DFT results

We ran DFT (r2SCAN) on NaAgYInI6 (R3) ((0001) biaxial strain, ε = -2%) and found that its lowest optical phonon at the zone centre (negative if imaginary) is 28.90 cm⁻¹.
We ran hybrid DFT (HSE06) on Cs4SiGeS6 (Cm) (at 8 GPa) and found that its lowest optical phonon at the zone centre (negative if imaginary) is 14.67 cm⁻¹.